{Ca8Y4}[Hf8](Al12)O48 (dopant: Ce) / VASP (PBE) / lattice constant of the host: 12.538 Å / emission energy: 2.823 eV / vibrational width at 300 K: 209 meV
{Ca10Y2}[Hf8](Al10Si2)O48 (dopant: Ce) / GGA-PBEsol / lattice constant of the host: 12.405 Å